Simulation summary

FePt2Ta [I4/mmm, tetragonal] | GGA-PBEsol | electronic density of states near the Fermi level (within about 0.4 eV) 0.606 states/eV per atom | spin polarization near EF -44.45 % | largest local magnetic moment (spin contribution) 2.308 μB
In7Te10 [R32], Pb substituting for In (site 1 of 3), 1 in 14 | B3LYP (remark: doubtful) | calculated largest eigenvalue gap in the neighborhood of the Fermi level 0.702 eV